DFT results

When an O atom (bonded to 3 In and 1 Zn; 3.60 Å from the defect) at interstitial H (charge +1; as a hydroxyl; nearest metals Ga at 2.3 Å, Zn at 2.5 Å, Zn at 2.5 Å, In at 2.6 Å and Zn at 2.7 Å) in amorphous InGaZnO4 is calculated with LAK on r2SCAN geometries (remark: such values missed their lab check; a learned potential made the glass), the ¹⁷O quadrupole coupling C_Q (eQV_zz/h) is 1.87 MHz.